| crystal | symmetry | functional | result |
|---|---|---|---|
| BaSr17 | C2/m | r2SCAN meta-GGA | zz component of the Ba electric-field-gradient tensor in its principal axis system -4.06 ×10²¹ V/m²; (Vxx − Vyy)/Vzz at the Ba site 0.01; absolute value of the nuclear quadrupole coupling constant of barium 23.2 MHz; highest Ba NQR frequency 11.6 MHz |
| CaLa2In2 | P4/mbm | r2SCAN meta-GGA | number of electrons per f.u. not assigned to any atom 0.10 |
| MnNi4Zn5 | P4/mmm | r2SCAN meta-GGA | fractional change in magnetic moment per fractional change in volume 1.36; bulk modulus of elasticity 140 GPa |
| NaSmSe2 | R-3m | r2SCAN+rVV10 | ab-plane effective electron mass 0.44 m₀; c-axis electron effective mass 0.62 m₀ |